Within r²SCAN, Ba$_2$Ag$_2$In [Immm, orthorhombic] is found to have an electron-phonon coupling constant λ of 0.505 and an electrons' mean free path at 300 K of 3.966 nm.

CsYTe2 [R3m] was studied in HSE06, where its calculated band gap equals 2.12 eV.

Within PBEsol, Hf$_2$RhAl$_3$ [R$\bar{3}$m, rhombohedral] is found to have a bulk modulus of 150 GPa.

Within PBEsol, Mg3RhAg2 [P4/mmm] is found to have a lattice constant a of 3.156 Å, a lattice constant c of 10.02 Å, a density of 6.513 g/cm³ and a mean distance to the nearest neighbour of 2.759 Å.